First-principles data

Formula & Space group & Case & Method & Remark & Result \\
\hline
amorphous SiO2 with 4.1×10¹⁴ OH/cm² & - & reaction O-H* + MoCl5 → O-MoCl4* + HCl at a full inhibitor layer of (3-aminopropyl)triethoxysilane (bound by APTES + H* → SiC7H18NO2* + C2H6O; 1.4 per nm²), less one molecule per cell,, lateral cell area 1.45 nm², under 10 Pa of gas & transition-state theory on HSE06-D3(BJ)//r²SCAN+rVV10 & not checked against measurements; an unconfirmed saddle; one patch of a glass that a learned potential made; the slab has a lower form; with estimated vibrations & Arrhenius activation energy for reaction from the adsorbed state (400 °C) 1.06 eV; log10 of the surface reaction rate constant relative to the adsorbed state, k in s⁻¹, T = 400 °C 5.2; log10(k_rev/s⁻¹) at 400 °C 8.3; log10 of the reactive sticking coefficient at 400 °C -1.4 \\
layered hexagonal (held flat) AlN with Ca on 8.33% of the cation sites and V on 4.17% of the cation sites & - & stress-free, one quasi-random Al42Ca4V2N48 cell & r2SCAN meta-GGA & not checked against measurements & unit-cell parameter a 3.347 Å; unit-cell dimension along the c axis 4.232 Å \\
amorphous HfO2 with 6.7×10¹⁴ OH/cm² & - & reaction O-H* + HfI4 → O-HfI3* + HI at a full inhibitor layer of butanethiol (bound by BuSH + OH* → C4H9S* + H2O; 3.3 per nm²), less one molecule per cell,, surface cell area 1.19 nm² & r²SCAN+rVV10 & not checked against measurements; one patch of a glass that a learned potential made & ΔE_r for forming the adsorbed products from the non-interacting reactants -0.96 eV \\
fluorinated β-Ga2O3(010), θ(F) = 11.6 nm⁻² & - & ligand transfer F* + AlCl(CH3)2 → Cl* + AlF(CH3)2, which hands Cl to a top Ga atom (originally bonded to 3 F and 2 O; already with 1 Cl in place of as many F), 1.37 nm² supercell & ωB97M-V//r²SCAN+rVV10 & r2SCAN+rVV10 missed its lab check on barriers; a higher saddle may lie on the way; other bonds change too; the ligand ends on another atom; the surface is metastable, as it has a lower form & maximum energy climb along the path through desorption, from any state to a later one 1.49 eV \\
gaseous SnH2Cl & - & name: chlorodihydridotin & r²SCAN-D4//ωB97X-D3(BJ) & not checked against measurements & VIE 8.80 eV; AIE 7.95 eV; vertical first electron affinity 1.77 eV; electron affinity (adiabatic) 2.48 eV; E(neutral) − E(anion) at the anion's equilibrium geometry 2.90 eV \\
an O dangling bond (backed by two Al) near the interface of amorphous Al2O3 on monolayer MoS2 & - & 2.1 Å into the amorphous Al2O3 from interface 2 & HSE06+D3(BJ) & one site in one model; shallow levels aren't counted & lowest-energy charge state when the Fermi level lies at the monolayer MoS2 valence-band edge 0.00 e; equilibrium charge state (E_F at the 1L-MoS2 CBM) -1 e \\
amorphous Al2O3 layer between (001)-oriented TiN electrodes with an additional 5.2 oxygen atoms per square nanometre & - & O atom (bonded to 5 Ti at 2.06 to 2.27 Å; 0.1 Å from the defect's centre; in the electrode's outer plane) at an N vacancy (in the electrode's outer plane) in a stack & r2SCAN meta-GGA & one small model of the interface; the stack has a lower, rebuilt form; includes a wider rearrangement of the stack; atoms move off their sites & Bader charge on O in the ground state -1.38 e \\
wz-Al0.75Sc0.25N with Zr and compensating vacancies on 6.25% and 2.08% of the cation lattice sites, respectively & - & (0001) film, -1% epitaxial strain, one Al32Sc12Zr3N48 SQS supercell & DFT-LDA & not checked against measurements & piezoelectrically stiffened longitudinal sound velocity along the c axis 8.66 km s⁻¹ \\
non-crystalline Ga-Zn oxide of metal composition Ga:Zn = 5:1 & - & Ga atom (bonded to 5 O; 3.43 Å from the defect) at interstitial H (charge +1; as a hydroxyl; nearest metals Ga at 2.5 Å, Zn at 2.6 Å, Ga at 2.8 Å, Ga at 3.4 Å and Zn at 3.5 Å) & r2SCAN meta-GGA & not checked against measurements; a learned potential made the glass; includes a lasting rearrangement of the glass; without the cell's charged background, about 0.2 eV higher per unit of positive charge; with the core hole its sign may differ & Ga 1s binding energy shift in the initial-state approximation, relative to the Ga mean in the pristine film -0.13 eV; ΔE_B(Ga 1s, initial state) with respect to the same site in the defect-free cell 0.10 eV \\
a-In–Ga–Zn–O with cation ratio In:Ga:Zn = 4:1:1 & - & O atom (bonded to 3 In and 1 Zn; 2.58 Å from the defect) at interstitial H (charge -1; as H on metal; nearest metals In at 1.8 Å, Zn at 2.1 Å, In at 2.6 Å, Zn at 2.8 Å and In at 3.0 Å) & r2SCAN meta-GGA & such values missed their lab check; a learned potential made the glass; usually not the lowest form at this charge & electric quadrupole coupling constant C_Q of the O-17 nucleus 2.29 MHz; η (EFG) 0.88 \\
wurtzite CoO(0001) with 5.7 bridging OH per nm² (a model of cobalt's native oxide) versus amorphous SiO2 with 4.1 OH per nm² & - & initial uptake of MoOF4 with no inhibitor, precursor at 10 Pa & transition-state theory on optB88-vdW//r²SCAN+rVV10 (no better than guessing on published processes) & r2SCAN+rVV10 missed its lab check on sticking probabilities; first steps on ideal surfaces, not a film's selectivity; one patch of a glass that a learned potential made; the slab has a lower form; this approach missed its lab check on selectivity; this method nearly closes the oxide's gap; uptake on oxidised Co may be too high & log10(rate on oxidised Co / rate on SiO2) at 250 °C 0.1; log10(rate on oxidised Co / rate on SiO2) at 400 °C 0.8 \\
Zr2Ga & I4/mcm, no. 140 & r2SCAN-relaxed structure & PBEsol + Boltzmann transport with a constant mean free path & not checked against measurements & orbital magnetoresistance with the field perpendicular to the current (three-axis average, field × mean free path = 100 T nm) 3.4 %; orbital magnetoresistance with the field perpendicular to the current (three-axis average, field × mean free path = 1000 T nm) 66 %; relative resistivity change from orbital motion in a longitudinal magnetic field, averaged over three axes at Bℓ = 100 T nm 1.7 %; relative resistivity change from orbital motion in a longitudinal magnetic field, averaged over three axes at Bℓ = 1000 T nm 24 % \\
CH2C(C)C(C)CHO + O → CH2C(C)C(C)CO + OH reaction with all species adsorbed on Ru(0001) & - & - & RPBE//rev-vdW-DF2 & - & reaction barrier referenced to the separately adsorbed reactants 1.75 eV \\
rutile TiO2 with 2 Bi for Ti and 1 O vacancy in 12 formula units & - & lowest arrangement found, stress-free, space group Pm, the ideal rutile cell's axes a ≤ b & r²SCAN+rVV10 & not checked against measurements; the rutile cell is partly reconstructed; the rutile cell can't hold a distortion that may lower it; functionals disagree on whether it's polar; the cell is polar, so this may be a frozen ferroelectric's response; its symmetry isn't settled; undoped rutile TiO2 comes out much too soft; includes local shifts around the defects & P_ionic from formal oxidation states 17.9 μC cm⁻² \\
the first intermediate in the aqueous cleavage of the Si-O bond of Si(OH)F2-OSiH3 (a cluster model of SiO2) by NH3 & - & 3 further explicit waters, etchant at 1 mol/L, associative path; at this point: adduct & B3LYP-D4/C-PCM & - & internuclear distance of the scissile Si–O bond to the leaving group 1.652 Å; length of the new Si-N bond 1.955 Å; ∠(new bond, bond to LG) 88 deg \\
H_O (one H on an O site) in amorphous In-Ga-Zn oxide with In:Ga:Zn = 1:3:2 & - & average over sites & DD-PBE0 + transition-state theory with r²SCAN prefactors & a learned potential made the glass; not checked against measurements & log10 rate constant (s⁻¹) at 100 °C for transfer of H from metal to oxygen forming OH, lowest-barrier path, charge state +1 -3.3; log10 rate constant (s⁻¹) at 250 °C for transfer of H from metal to oxygen forming OH, lowest-barrier path, charge state +1 1.4; log10 rate constant (s⁻¹) at 400 °C for transfer of H from metal to oxygen forming OH, lowest-barrier path, charge state +1 4.1 \\